DFT results

At the r2SCAN level, the substitutional-interstitial Cl-N pair (Cl on the Cu site) in Cu in Fm-3m, No. 225 (108-site supercell, 3.25 Å apart, sharing no host neighbours, N beside 6 Cu) shows a change in the relaxation volume on pairing of 0.1 Å³, a largest displacement of a host atom of 0.20 Å, a Bader charge of Cl of -0.61 e, a shortest Cl-Cu distance of 2.42 Å, a displacement of Cl off the lattice site of 0.27 Å and a Bader charge of N of -1.22 e.